Simulation summary

Crystal; Case; Theory; Highest harmonic wavenumber [cm-1]
[Al(HSO3)(OH)(H2O)4]+ in water; "octahedral, singlet, ligand bound by 1 O, protonated at O; ligand, in any protonation state: sulfite"; B3LYP-D4/C-PCM with no outer waters; 3824
aqueous species WO3(C2H4NO2)(OH)²⁻; "distorted octahedral, singlet, ligand bound by 1 amine N and 1 carboxyl O; ligand, in any protonation state: glycinate"; B3LYP-D4/C-PCM with no outer waters; 3823
[Ta(C2H2O3)(OH)3(H2O)] dissolved in water; "distorted octahedral, singlet, ligand bound by 1 alcohol O and 1 carboxyl O; ligand, in any protonation state: glycolate"; B3LYP-D4/C-PCM with no outer waters; 3822
aqueous [Ru(CH3N5)(OH)(H2O)4]²⁺; "octahedral, doublet, ligand bound by 1 ring N, protonated at ring N; ligand, in any protonation state: 5-aminotetrazolate"; B3LYP-D4/C-PCM with no outer waters; 3804